DFT results

Calculations on Ta₂Ti₄C₃N₃ (P3m1) with MACE-MPA-0 (machine-learned potential) yield a bulk modulus B0 of 262 GPa.

Calculations on Ti4C (I41/amd) with DFT (PBEsol) yield a bulk modulus B0 of 155 GPa.

With HSE06 hybrid DFT, we obtain for Li2GeSe3 (Imm2) (-1% biaxial strain in the (001) plane) a first-shell Se bond distance (max.) of 2.637 Å and an out-of-plane strain ε⊥ for the (001) orientation of 1.094 %.

Calculations on InSbTe₃ (P2₁/m) with WC (remark: doubtful) yield a computed Eg (direct) of 0.555 eV.

With evGW0@r2SCAN, we obtain for Cs2SnBrCl3I2 (Fmm2) a computed band gap of 3.95 eV.

Calculations on manganese chromium aluminum boride (MnCr₃Al₂B₄) (Cm) with DFT (PBEsol) yield a bulk modulus B0 of 245 GPa.

Calculations on arsenopyrite-type FeAsTe (-1% uniaxial strain along [010]) with HISS (remark: without LO-TO splitting) yield a highest phonon wavenumber at q = 0 (without LO–TO splitting) of 360 cm-1.

Calculations on the Nb-Ni compound Nb₃Ni₂ (I4/mmm) (on the lattice of Nb3Pd2) with PET-OMat-S (machine-learned potential) yield a lowest ω_opt(Γ) (< 0 if imaginary) of 81.77 cm-1.

Calculations on calcium magnesium nitride (Ca₃MgN) (Pm3̄m) with PET-MAD-S 1.6 (machine-learned potential) yield an atomic volume of 24.9 A^3/atom.

Calculations on HfTiN2O (I4mm) with MACE-MPA-0 (machine-learned potential) yield a bulk modulus B0 of 130 GPa.

Calculations on the Zr-Nb-Al compound ZrNbAl₄ (F4̄3m) with rSCAN yield a computed band gap of 0.00 eV.

Calculations on vanadium copper nitride (V₃CuN) (Pm3̄m) with r2SCAN meta-GGA yield an electronic density of states near the Fermi level (within about 0.2 eV) of 0.953 states/eV per atom.

Calculations on cadmium mercury zinc selenide (CdHg₃ZnSe₅) (Imm2) with Stillinger-Weber (force field) yield a bulk modulus B0 of 54 GPa.

Calculations on the Ti-Rh-Pt-Ga compound Ti₂RhPtGa₂ (P6̄m2) with SevenNet-l3i5 (machine-learned potential) yield a bulk modulus B0 of 171 GPa.

With WC, we obtain for cesium palladium sulfide (Cs₂PdS₂) (Immm) a heat of formation of -0.95 eV/atom.

With r2SCAN+SOC, we obtain for magnesium mercury cadmium sulfide (MgHg₂Cd₂S₅) (Imm2) (on the lattice of MgHg2Zn2S5) a computed Eg (direct) of 1.101 eV.

With r2SCAN meta-GGA, we obtain for the V-Mo-Al-Zn compound V₆Mo₃Al₂Zn (Immm) an electronic density of states near the Fermi level (within about 0.4 eV) of 0.981 states/eV per atom.

With r2SCAN meta-GGA, we obtain for CaLi2In (Fm-3m) a D_calc of 3.174 g/cm^3, a mean nearest-neighbour (NN) spacing of 3.061 Å, a lattice parameter a of 7.068 Å and an average Li-site bond length (8 nearest neighbors) of 3.061 Å.

With HSE06 hybrid DFT, we obtain for vanadium carbide (V₄C₃) (C2/m) (remark: without LO-TO splitting) a highest phonon wavenumber at q = 0 (without LO–TO splitting) of 746 cm-1.

With LC-ωPBE, we obtain for lead magnesium tin sulfide (Pb₃MgSnS₅) (R3m) a computed Eg (direct) of 4.536 eV.

With r2SCANh, we obtain for Tl2PbBr2I2 (C2/m) a computed band gap of 2.91 eV.

With r2SCAN meta-GGA, we obtain for ZnGaAsS (R3m) (+2.25% biaxial strain in the (0001) plane) an atomic volume of 22.0 A^3/atom.

Calculations on WCrSi2C4 (P3m1) (on the lattice of WMoSi2C4) with DFT (PBEsol) (remark: without LO-TO splitting) yield a highest phonon wavenumber at q = 0 (without LO–TO splitting) of 762 cm-1.

With WC, we obtain for CoRh2Au (I-4m2) an electronic density of states near the Fermi level (within about 0.2 eV) of 1.753 states/eV per atom, a mean magnitude of the group velocity on the Fermi surface of 2.187 10⁵ m/s, a degree of spin polarisation around EF of -14.74 % and a maximum spin magnetic moment on a single atom of 1.958 μ_B.

With r2SCAN+D3(BJ)+SOC, we obtain for rubidium zinc lutetium bromide (RbZnLuBr₆) (P312) a heat of formation of -1.87 eV/atom.

With HSE06 hybrid DFT, we obtain for MgCdSSe (R3m) a heat of formation of -1.11 eV/atom.

With PET-MAD-S 1.6 (machine-learned potential), we obtain for Mg5ZnS2Te4 (P3m1) (+2.4% biaxial strain in the (0001) plane, other dimensions held) a lowest ω_opt(Γ) (< 0 if imaginary) of 21.87 cm-1.

With DFT-LDA, we obtain for Hf₂TaSe₄Te₂ (P3m1) (-1% uniaxial strain along [1-100]) a computed band gap of 0.00 eV.

Calculations on delafossite YCuO₂ (R3̄m) (-2% biaxial strain in the (11-20) plane) with HSE06 hybrid DFT yield a computed band gap of 3.79 eV. In the lab, unstrained YCuO2 (phase not stated) shows an optical gap of 3.5 eV.

With DFT (PBEsol), we obtain for cesium niobium fluoride (Cs₂NbF₄) (I4/mmm) a lattice parameter a of 4.302 Å, a lattice constant c of 14.69 Å, a D_calc of 5.312 g/cm^3 and a mean nearest-neighbour (NN) spacing of 2.405 Å.

With DFT (PBEsol), we obtain for the Sc-Cu-Cd compound ScCu₄Cd (F4̄3m) a lowest ω_opt(Γ) (< 0 if imaginary) of 112.0 cm-1.

Calculations on HfSiO₄ (I4₁md) with DFT (PBEsol) yield a D_calc of 7.395 g/cm^3, a mean nearest-neighbour (NN) spacing of 1.808 Å, a lattice parameter a of 6.381 Å, a lattice constant c of 5.968 Å, an avg. distance from Si to its 6 NNs of 1.843 Å and an avg. distance from Hf to its 6 NNs of 2.050 Å. Experiment gives HfSiO4 (phase not stated) a density of 6.97 g/cm³.